Calculated properties

A P dopant on a Zn site (P(Zn)) in zinc-blende ZnSe was studied in DD-RSH-CAM, where its highest stable charge equals 3 e.
Within ωB97X-D3(BJ), gaseous AsO2(OH)⁻ (doublet, anion of: hydroxodioxoarsenic) is found to have a shortest As-O distance (center to ligand) of 1.656 Å, a longest As-O distance (center to ligand) of 1.833 Å, a smallest O-As-O angle of 102 degrees and a largest O-As-O angle of 122 degrees.
Within ωB97M-V//r2SCAN+rVV10, SiMe(NMe2)3 adsorbed on α-cristobalite SiO2(101) with 4.9 single silanols per nm² (coverage 0.61 per nm², intact) (remark: the same calculation in r2SCAN+rVV10 missed its lab check) is found to have an adsorption energy (negative if bound) of -1.00 eV.
Within HSE06 ΔSCF, an N atom (bonded to 3 Si at 1.72 to 1.80 Å; 3.5 Å from the defect's centre; 0.4 Å into the amorphous SiO2 from the interface) at a Si dangling bond (backed by three Si) (charge 0; spin moment 1 μB; 1.4 Å into the Si from the interface) in a stack of nitrided Si(001)/SiO2 stack (remark: atoms' shifts narrowly missed their lab check; one small model of the interface; the mean of any spin-split line) is found to have a core-level N 1s binding energy (from the valence band maximum of Si, calibrated to one measured line) of 397.42 eV.
Within transition-state theory with Eckart tunneling on r2SCAN-D4//ωB97X-D3(BJ), the vapor-phase conversion of ScBr3 and SiH3 into ScBr2 and SiH3Br by an abstraction mechanism (remark: not checked against measurements; in ωB97M-V at 300 °C it's limited by the products' separation, so only an upper bound; overstated, as the saddle lies below the reactants) is found to have a log10 of the rate constant in cm³ molecule⁻¹ s⁻¹ (100 °C, high-pressure limit) of -20.2, a log10 of the rate constant in cm³ molecule⁻¹ s⁻¹ (200 °C, high-pressure limit) of -18.0, a log10 of the rate constant in cm³ molecule⁻¹ s⁻¹ (300 °C, high-pressure limit) of -16.5 and a log10 of the rate constant in cm³ molecule⁻¹ s⁻¹ (400 °C, high-pressure limit) of -15.4.
Within DFT-HSE06, a Fe dopant on a Hf site (Fe(Hf)) in ordered Hf0.5Zr0.5O2 (Pc, #7) (polar orthorhombic phase, Hf and Zr in alternate (001) planes, charge -1, spin 5/2, about C1 symmetry) is found to have a net spin on all the Fe atoms of 4.32 electrons, a net spin on all the Hf atoms of 0.01 electrons, a net spin on all the O atoms of 0.65 electrons and a net spin on all the Zr atoms of 0.02 electrons.
Within DFT-r2SCAN, N at the Σ5 (310)[001] symmetric tilt grain boundary in fcc Ir (one solute atom per 0.94 nm²) (remark: only its sign was checked against measurements) is found to have a Rice-Wang change in the work of separation per solute atom (negative if embrittling) (solute at its most stable site on either fracture surface) of -1.82 eV and a change in the work of separation per area (solute at its most stable site on either fracture surface) of -0.31 J/m².
the aqueous oxidation of the Si-Si bond of Si(OSiH3)2(SiH3)-SiH3 (a cluster model of silicon under its native oxide) by peracetic acid (3 further explicit waters, etchant at 1 mol/L, multistep oxidation) was studied in ωB97M-V/C-PCM//B3LYP-D4 (remark: this method missed its lab check), where its Gibbs energy barrier at 25 °C (largest rise from the reactants or any minimum reached first) equals 98.9 kJ/mol and its log10 of the Eyring rate per bond in s⁻¹ (25 °C, 1 mol/L of etchant) equals -4.5.
the MnP-type NiSi(010) / 4 atomic planes of hcp Ti(0001) / MnP-type NiSi(010) junction (listed from the bottom up, matched at 1:4:1 surface cells, strained by up to 3.4%, each crystal's close-packed rows turned from the last one's by 13° then 13°) was studied in r2SCAN + Landauer transport (remark: this method missed its lab check on sharp joins of pure metals; an idealized interface; a layer is distorted or partly rebuilt), where its specific resistance of one spin channel alone (spin up) equals 11.1 fΩ m² and its specific resistance of one spin channel alone (spin down) equals 11.2 fΩ m².
an interstitial Al atom in phosphosilicate glass with P/Si ratio 1/8 (charge 0, mean over cells) was studied in DD-PBE0 on r2SCAN geometries (remark: not checked against measurements; the glass is a bond-switching model; a saddle is unconfirmed; charge or spin leaves the guest in some cells; a lower path may be missing), where its barrier to migrate 10 Å from its lowest site equals 6.52 eV.
a 5-atom Ta cluster on monolayer 1T-HfS2 (lowest heaped or upright form) was studied in r2SCAN+rVV10 (remark: the program warned about an electronic state), where its shortest Ta-Ta distance within the cluster equals 2.59 Å, its shortest distance to a surface S atom equals 2.34 Å, its net Bader charge on the cluster equals 3.02 e, its net Hirshfeld spin moment on the cluster equals 0.8 μB and its adhesion energy against the free cluster frozen in this shape (positive if bound) equals 8.71 eV.
the aqueous cleavage of the Si-O bond of SiF-O at a corner of the cage Si4O6, whose other corners bear H (a cluster model of SiO2) by HF with H3O⁺ (3 further explicit waters, etchant at 1 mol/L, its parts already together, associative path) was studied in r2SCAN-D4/SMD//B3LYP-D4 (remark: this method missed its lab check; in ωB97M-V/SMD it lies below a neighboring minimum, so is no barrier from that side), where its Gibbs energy of the second transition state relative to the separated reactants (Si-O breaks and H transfer, 25 °C) equals 19.0 kJ/mol.
Within r2SCAN+rVV10//rev-vdW-DF2, SiCl3I(ads) → SiCl3(ads) + I(ads) on Si-terminated Mo3Si(110) (remark: the same calculation in rev-vdW-DF2 missed its lab check; DFT didn't follow the whole path) is found to have an energy of the transition state relative to the gas-phase reactant of -0.55 eV.
Within DFT-r2SCAN, an In dopant on a Ga site (In(Ga)) in corundum-type gallia (remark: this charge state isn't settled) is found to have a distance from the In atom to its nearest neighbour, O (charge +1) of 2.03 Å and a displacement of the In atom from the lattice site (charge +1) of 0.13 Å.
Within CCSD(T)//ωB97X-D3(BJ), dissociative ionization of gaseous InOI into InI + O⁺ + 2 e⁻ by electron impact (remark: not checked against measurements) is found to have a thermochemical threshold energy at 0 K of 15.91 eV.
O3 on Ru(10-15) was studied in detailed balance with unit sticking on RPBE//rev-vdW-DF2 (remark: the same calculation in rev-vdW-DF2 missed its lab check on binding energies; some starts fell apart, so it may be short-lived), where its log10 of the desorption rate constant in s⁻¹ (200 °C) equals -19.0, its log10 of the desorption rate constant in s⁻¹ (300 °C) equals -13.0 and its log10 of the desorption rate constant in s⁻¹ (400 °C) equals -8.7.
Within RPBE//rev-vdW-DF2, SiHCl* dissociation to SiH* + Cl* at the (110) surface of molybdenum (remark: not checked against measurements) is found to have a reaction energy (each species adsorbed separately) of -0.68 eV.
A Pb dopant on a Hf site (Pb(Hf)) in baddeleyite-type hafnium dioxide (in its lowest form at each charge) was studied in DD-r2SCAN (remark: not checked against measurements), where its lowest principal value of the elastic dipole (positive if it expands the crystal) (charge 0) equals 3.6 eV, its middle principal value of the elastic dipole (positive if it expands the crystal) (charge 0) equals 5.7 eV and its highest principal value of the elastic dipole (positive if it expands the crystal) (charge 0) equals 7.0 eV.
SiI4 on Si-terminated tetragonal WSi2(112) was studied in optB88-vdW//rev-vdW-DF2 (remark: the same calculation in rev-vdW-DF2 missed its lab check; a pose with a barely broken bond is lower; some starts fell apart, so it may be short-lived), where its adsorption energy (negative if bound) equals -0.93 eV and its formation energy (against HI(g), SiH4(g) and H2(g)) equals -3.67 eV.
the reaction Cu(iPr-amd)* → Cu(CH3CH(CH2)NC(CH3)NCH(CH3)CH3)* + H* on Al-terminated θ-CuAl2(001) precovered with 21.9 Cu per nm² (1.83 nm² cell, iPr-amd: N,N'-diisopropylacetamidinate) was studied in rev-vdW-DF2 (remark: this method missed its lab check on clean surfaces' barriers; the surface itself rearranges; counts from the reactant's rearranged layer; the top may be too high, as its layer is in a higher form than the reactant's; the layer is metastable; the clean surface was searched harder than the layer), where its energy of the transition state less that on the clean surface, both relative to the gas equals -0.30 eV.
Ta3Be2 (P4/mbm, #127) (r2SCAN structure) was studied in DFT-PBEsol, where its product ρλ of resistivity and mean free path (constant mean free path, along a) equals 11.4 ×10⁻¹⁶ Ω m², its product ρλ of resistivity and mean free path (constant mean free path, along c) equals 6.99 ×10⁻¹⁶ Ω m² and its product ρλ of resistivity and mean free path (constant mean free path, from the conductivity's mean over directions) equals 9.40 ×10⁻¹⁶ Ω m².
Within PBEsol on rescaled r2SCAN geometries (VASP), titanium occupying the silicon site at a single Shockley fault with (3,1) stacking on the (0001) plane of SiC (carborundum) (P6_3mc, #186) (4H polytype, Zhdanov numbers counted towards the Si face, charge 0, relative to its cubic site in the bulk) (remark: not checked against measurements) is found to have a site energy (0.9 Å from the fault's middle towards the anion face, in cubic stacking) of 0.075 eV, a site energy (1.6 Å from the fault's middle towards the cation face, in hexagonal stacking) of 0.063 eV and a site energy (4.1 Å from the fault's middle towards the cation face, in hexagonal stacking) of -0.008 eV.
the electron-induced dipolar dissociation of gaseous FeOCl2 into O⁻ and FeCl2⁺ was studied in CCSD(T)//ωB97X-D3(BJ) (remark: not checked against measurements; some of this molecule's thresholds have a large triples correction), where its thermochemical threshold energy at 0 K equals 11.13 eV.
Y-doped antipolar orthorhombic Pbca Hf0.5Zr0.5O2 with 6.25% Y on the cation sites and 1.56% charge-compensating O vacancies on the O sites (clamped to the polar phase's (111) plane at -3% biaxial strain, in its own lowest orientation, one quasi-random Hf15Zr15Y2O63 cell) was studied in r2SCAN+rVV10, where its volume per cation site equals 32.51 Å³ and its mean in-plane stress (positive if tensile) equals -12.8 GPa.